According to DFT (r2SCAN), Hf2Zr4C3P3 (C2/c) has a 5d orbital population per Hf atom (occupied states) of 2.9, a 4d orbital population per Zr atom (occupied states) of 2.9, a 2p orbital population per C atom (occupied states) of 3.4, an occupied C 2p band centre relative to E_F of -3.10 eV, a 3p orbital population per P atom (occupied states) of 3.8 and an occupied P 3p band centre relative to E_F of -3.15 eV. According to DFT (r2SCAN), Ni5GaP2 (Immm) has a 3d orbital population per Ni atom (occupied states) of 8.8, an occupied Ni 3d band centre relative to E_F of -2.36 eV, a 4s orbital population per Ga atom (occupied states) of 1.4, an occupied Ga 4s band centre relative to E_F of -7.24 eV, a 4p orbital population per Ga atom (occupied states) of 2.4 and an occupied Ga 4p band centre relative to E_F of -4.07 eV. According to DFT (r2SCAN), Ni4Pt5 (P1) has a 3d orbital population per Ni atom (occupied states) of 8.7, an occupied Ni 3d band centre relative to E_F of -2.23 eV, a 5d orbital population per Pt atom (occupied states) of 9.0 and an occupied Pt 5d band centre relative to E_F of -3.69 eV. At the DFT (r2SCAN) level, CoSc2 (I4/mcm) shows a 3d orbital population per Sc atom (occupied states) of 1.9, an occupied Sc 3d band centre relative to E_F of -1.57 eV, a 3d orbital population per Co atom (occupied states) of 8.0 and an occupied Co 3d band centre relative to E_F of -1.82 eV. At the r²SCAN+U level, LiMnPu2O8 (Cmmm) shows a 3d orbital population per Mn atom (occupied states) of 4.8, a mean energy of the filled manganese 3d states measured from the valence band edge of -3.85 eV, a 6d orbital population per Pu atom (occupied states) of 1.5, a mean energy of the filled plutonium 6d states measured from the valence band edge of -3.86 eV, a 5f orbital population per Pu atom (occupied states) of 4.7 and a mean energy of the filled plutonium 5f states measured from the valence band edge of -2.04 eV. At the DFT (r2SCAN) level, NiTlIO6 (P312) shows a 5p orbital population per I atom (occupied states) of 1.5, an occupied I 5p band centre relative to E_F of -7.18 eV, a 2p orbital population per O atom (occupied states) of 4.9 and an occupied O 2p band centre relative to E_F of -3.61 eV. According to DFT (r2SCAN), Sc6Co2Ge (Immm) has a 4p orbital population per Ge atom (occupied states) of 3.5 and an occupied Ge 4p band centre relative to E_F of -2.64 eV. According to DFT (r2SCAN), L12 Al3Hf has a 5d orbital population per Hf atom (occupied states) of 3.6, an occupied Hf 5d band centre relative to E_F of -2.99 eV, a 3p orbital population per Al atom (occupied states) of 2.1 and an occupied Al 3p band centre relative to E_F of -4.29 eV. At the DFT (r2SCAN) level, CaRh2IrGa4 (R-3m) shows a 4d orbital population per Rh atom (occupied states) of 8.4, an occupied Rh 4d band centre relative to E_F of -2.72 eV, a 5d orbital population per Ir atom (occupied states) of 8.1, an occupied Ir 5d band centre relative to E_F of -3.35 eV, a 4s orbital population per Ga atom (occupied states) of 1.1 and an occupied Ga 4s band centre relative to E_F of -7.09 eV. At the r²SCAN+rVV10 level, Pd2KTe3 (R-3m) shows a 5p orbital population per Te atom (occupied states) of 4.3 and a mean energy of the filled tellurium 5p states measured from the valence band edge of -2.76 eV. At the DFT (r2SCAN) level, Cu2Au2Bi (P4/mbm) shows a 6p orbital population per Bi atom (occupied states) of 3.3 and an occupied Bi 6p band centre relative to E_F of -3.95 eV. According to DFT (r2SCAN), Pt3RhSb8 (R-3) has a 5p orbital population per Sb atom (occupied states) of 3.2 and an occupied Sb 5p band centre relative to E_F of -3.10 eV. According to r²SCAN+U+rVV10, Na2Mn2(C2O4)(SO3)2·2H2O (C2/c) has a 3p orbital population per S atom (occupied states) of 2.1, a mean energy of the filled sulfur 3p states measured from the valence band edge of -5.76 eV, a 2p orbital population per O atom (occupied states) of 4.9 and a mean energy of the filled oxygen 2p states measured from the valence band edge of -4.46 eV. At the r²SCAN+rVV10 level, LiCsB2Br8 (R-3) shows a 5p orbital population per Cs atom (occupied states) of 6.0, a mean energy of the filled cesium 5p states measured from the valence band edge of -6.34 eV, a 2p orbital population per B atom (occupied states) of 2.2, a 4p orbital population per Br atom (occupied states) of 5.3 and a mean energy of the filled bromine 4p states measured from the valence band edge of -1.56 eV. At the DFT (r2SCAN) level, NiSmSi3 (Cmmm) shows a 5d orbital population per Sm atom (occupied states) of 2.5, an occupied Sm 5d band centre relative to E_F of -2.86 eV, a 3d orbital population per Ni atom (occupied states) of 8.9, an occupied Ni 3d band centre relative to E_F of -2.69 eV, a 3p orbital population per Si atom (occupied states) of 2.8 and an occupied Si 3p band centre relative to E_F of -3.64 eV. At the DFT (r2SCAN) level, Ta2V4Zn3N3 (C2/c) shows a 2p orbital population per N atom (occupied states) of 4.1 and an occupied N 2p band centre relative to E_F of -6.57 eV. At the r²SCAN+rVV10 level, Tl2SbCl5 (C2) shows a 6s orbital population per Tl atom (occupied states) of 2.0, a mean energy of the filled thallium 6s states measured from the valence band edge of -3.33 eV, a 6p orbital population per Tl atom (occupied states) of 0.7, a 5s orbital population per Sb atom (occupied states) of 1.9, a mean energy of the filled antimony 5s states measured from the valence band edge of -7.30 eV and a 5p orbital population per Sb atom (occupied states) of 2.0. According to DFT (r2SCAN), Ir2RhNpB2 (Cmmm) has a 6d orbital population per Np atom (occupied states) of 2.4, an occupied Np 6d band centre relative to E_F of -3.41 eV, a 5f orbital population per Np atom (occupied states) of 4.1, an occupied Np 5f band centre relative to E_F of -1.01 eV, a 4d orbital population per Rh atom (occupied states) of 8.1 and an occupied Rh 4d band centre relative to E_F of -3.41 eV. According to DFT (r2SCAN), U3BaRb4O12 (Im-3m) has a 5f orbital population per U atom (occupied states) of 2.5, a mean energy of the filled uranium 5f states measured from the valence band edge of -1.82 eV, a 2p orbital population per O atom (occupied states) of 4.7 and a mean energy of the filled oxygen 2p states measured from the valence band edge of -2.00 eV. According to r²SCAN+rVV10, La4P3Te (P6_3/mmc) has a 5d orbital population per La atom (occupied states) of 2.0, a 4f orbital population per La atom (occupied states) of 0.2, an occupied La 4f band centre relative to E_F of -2.26 eV, a 3p orbital population per P atom (occupied states) of 3.8, an occupied P 3p band centre relative to E_F of -2.42 eV and a 5s orbital population per Te atom (occupied states) of 1.6. According to DFT (r2SCAN), Ga3Mn2V4C3 (C2/c) has a 3d orbital population per V atom (occupied states) of 3.9, an occupied V 3d band centre relative to E_F of -2.76 eV, a 3d orbital population per Mn atom (occupied states) of 5.6, an occupied Mn 3d band centre relative to E_F of -2.99 eV, a 4s orbital population per Ga atom (occupied states) of 1.2 and an occupied Ga 4s band centre relative to E_F of -6.75 eV. At the r²SCAN+U level, PuNa2Rb3F9 (P-3m1) shows a 4p orbital population per Rb atom (occupied states) of 6.0, a mean energy of the filled rubidium 4p states measured from the valence band edge of -8.06 eV, a 6d orbital population per Pu atom (occupied states) of 1.2, a mean energy of the filled plutonium 6d states measured from the valence band edge of -3.90 eV, a 5f orbital population per Pu atom (occupied states) of 4.7 and a mean energy of the filled plutonium 5f states measured from the valence band edge of -1.38 eV. According to r²SCAN+U+rVV10, Sn2CrF6 (P-1) has a 3d orbital population per Cr atom (occupied states) of 4.3, a mean energy of the filled chromium 3d states measured from the valence band edge of -0.93 eV, a 5s orbital population per Sn atom (occupied states) of 1.7, a mean energy of the filled tin 5s states measured from the valence band edge of -3.70 eV, a 5p orbital population per Sn atom (occupied states) of 0.8 and a mean energy of the filled tin 5p states measured from the valence band edge of -4.38 eV. At the DFT (r2SCAN) level, LaYRuCu (F-43m) shows a 4d orbital population per Ru atom (occupied states) of 7.5, an occupied Ru 4d band centre relative to E_F of -1.72 eV, a 3d orbital population per Cu atom (occupied states) of 9.7 and an occupied Cu 3d band centre relative to E_F of -3.23 eV. At the DFT (r2SCAN) level, VBi25O40 (C2) shows a 6s orbital population per Bi atom (occupied states) of 1.7, a mean energy of the filled bismuth 6s states measured from the valence band edge of -8.57 eV, a 6p orbital population per Bi atom (occupied states) of 1.4, a mean energy of the filled bismuth 6p states measured from the valence band edge of -3.77 eV, a 3d orbital population per V atom (occupied states) of 3.0 and a mean energy of the filled vanadium 3d states measured from the valence band edge of -3.85 eV. According to r²SCAN+rVV10, C3H14FInN2O6P2 (P-1) has a 2p orbital population per N atom (occupied states) of 4.0, a mean energy of the filled nitrogen 2p states measured from the valence band edge of -6.56 eV, a 1s orbital population per H atom (occupied states) of 0.7, a mean energy of the filled hydrogen 1s states measured from the valence band edge of -5.08 eV, a 5s orbital population per In atom (occupied states) of 0.5 and a mean energy of the filled indium 5s states measured from the valence band edge of -6.01 eV. At the DFT (r2SCAN) level, WV5Si2 (P-4m2) shows a 3d orbital population per V atom (occupied states) of 4.0, an occupied V 3d band centre relative to E_F of -1.56 eV, a 5d orbital population per W atom (occupied states) of 5.2, an occupied W 5d band centre relative to E_F of -2.48 eV, a 3p orbital population per Si atom (occupied states) of 3.1 and an occupied Si 3p band centre relative to E_F of -3.64 eV. According to DFT (r2SCAN), La3O4Te (P4/mmm) has a 5d orbital population per La atom (occupied states) of 1.3, an occupied La 5d band centre relative to E_F of -1.76 eV, a 4f orbital population per La atom (occupied states) of 0.2, an occupied La 4f band centre relative to E_F of -0.88 eV, a 2p orbital population per O atom (occupied states) of 4.7 and an occupied O 2p band centre relative to E_F of -1.23 eV. According to r²SCAN+rVV10, Sn6PoSe5 (C2/m) has a 5s orbital population per Sn atom (occupied states) of 1.9, an occupied Sn 5s band centre relative to E_F of -6.48 eV, a 5p orbital population per Sn atom (occupied states) of 1.8, a 6p orbital population per Po atom (occupied states) of 4.2, an occupied Po 6p band centre relative to E_F of -3.15 eV and a 4p orbital population per Se atom (occupied states) of 4.5. At the DFT (r2SCAN) level, AlGa3Rh4La2 (P-4m2) shows a 5d orbital population per La atom (occupied states) of 1.9, an occupied La 5d band centre relative to E_F of -2.73 eV, a 4f orbital population per La atom (occupied states) of 0.2, an occupied La 4f band centre relative to E_F of -1.89 eV, a 4d orbital population per Rh atom (occupied states) of 8.4 and an occupied Rh 4d band centre relative to E_F of -2.52 eV. According to DFT (r2SCAN), Zn4Rh3MgSr2 (P-4m2) has a 4d orbital population per Rh atom (occupied states) of 9.0, an occupied Rh 4d band centre relative to E_F of -1.82 eV, a 3d orbital population per Zn atom (occupied states) of 10 and an occupied Zn 3d band centre relative to E_F of -7.15 eV. At the DFT (r2SCAN) level, tetragonal LaVO4 (I41/amd) shows a 5d orbital population per La atom (occupied states) of 1.1, a mean energy of the filled lanthanum 5d states measured from the valence band edge of -2.31 eV, a 4f orbital population per La atom (occupied states) of 0.2, a mean energy of the filled lanthanum 4f states measured from the valence band edge of -1.39 eV, a 3d orbital population per V atom (occupied states) of 2.9 and a mean energy of the filled vanadium 3d states measured from the valence band edge of -2.76 eV.